Simulation summary

[r2SCANh] Cu7 Ge1 In8 S16 (#82): magnetic moment = 0.0 μB per atom
[r2SCAN0] F48 Ge7 Sn8 Ta1 (#69): formation energy from the elements = -2.6 eV per atom
[r2SCAN+rVV10] rocksalt InSb (#225): density ρ = 7.08 g/cm^3, signed distance to the hull of all other phases (positive above) = 145 meV per atom, cohesive energy per atom = 2.78 eV per atom, density of states at the Fermi energy = 0.59 per eV per atom [experiment: InSb (zincblende, F-43m): density 5.7751 g/cm³ (300 K), cohesive energy 2.8 eV per atom]
[r2SCAN] LiCu2SbS4 (I-42m), (213) surface (remark: may be polar): surface energy per unit area = 0.4 J m⁻²
[RPA, on RPBE's structures] Ga1 Ge1 Mg2 Rh4(112) surface (#123): H adsorption energy (RPA) = -0.63 eV
[HSE06] Sr2Cu2HfS5 (C2/m): calculated band gap = 1.1 eV
[r2SCAN] Ge2 Te3 (#1): magnetic moment = 0.0 μB per atom
[r2SCAN] As1 Cu1 In2 Te2 (#119): density ρ = 5.81 g/cm^3, signed distance to the hull of all other phases (positive above) = 2 meV per atom, cohesive energy per atom = 3.05 eV per atom
[r2SCAN] Ga4 Li1 Ni3 (#166): volume per atom = 12 A^3/atom
[r2SCANh] Hf8Sn7GeO32 (Fmmm): calculated Eg (with SOC) = 3.90 eV, density ρ = 8.14 g/cm^3, signed distance to the hull of all other phases (positive above) = 42 meV per atom
[r2SCAN] D023 TiAl3: density ρ = 3.44 g/cm^3, signed distance to the hull of all other phases (positive above) = -70 meV per atom, cohesive energy per atom = 4.31 eV per atom, density of states at the Fermi energy = 0.32 per eV per atom [experiment: TiAl3 (D0_22, I4/mmm): density 3.369 g/cm³]
[RPA on RPBE's orbitals, for r2SCAN+rVV10's lowest face] Hf2CN (R-3m): RPA surface energy = 1.98 J m⁻²